First-principles data

At the B3LYP level, silver substituting for silicon (site 2 of 2) in ordered Ge$_{0.25}$Si$_{0.75}$O$_2$ (Cmmm) (site fraction 1/6) (remark: doubtful: the run may have ended in a false, metastable or unconverged electronic or spin state) shows a calculated largest energy gap near the Fermi level of 3.199 eV, a calculated electronic gap between occupied and empty levels of 0.000 eV, a cell spin magnetic moment of 0.000 μ_B and a maximum spin magnetic moment on a single atom of 0.000 μ_B.